Computed values

Sc5Ga2 in Ibam by DFT-r2SCAN → local magnetic moment on Ga -0.05 μB
Rb3Sn2Br4Cl3 in Imm2 by r²SCAN + SOC → SOC-corrected r2SCAN band gap 1.67 eV